Computed values

We ran Boltzmann equation in PET-OMat, on a structure that the potential relaxed and DFT didn't on BaV3O8 [P2_1/m] (temperature: 300) and found that its mean width of the phonons, as a share of their frequency, at 300 K by the Boltzmann equation in a learned potential is 8.83 %.

When Ti3GeO8 [P2/m] (temperature: 300, grain: 20) is calculated with Boltzmann equation in PET-MAD, on a structure that the potential relaxed and DFT didn't, the mean width of the phonons, as a share of their frequency, at 300 K by the Boltzmann equation in a learned potential is 10.38 %.